Calculated properties

* α-cristobalite SiO2(101) with 4.9 single silanols per nm², band of the O-H stretch of weakly hydrogen-bonded OH bonded to Si (the lower in wavenumber of 2 such; 3 modes per cell) at the reacting site before the step O-SiMe3* + BCl3 → O-BCl2* + SiMe3Cl (earlier: SiMe3(NMe2) binds at O-H and loses NMe2 as HNMe2), 1.6 nm² cell: r2SCAN+rVV10 mean length of the stretching bonds 0.968 Å, Cartesian force constant between the bond's two atoms (along the bond) 47.0 eV/Å², hydrogen-bond length from H to O 2.31 Å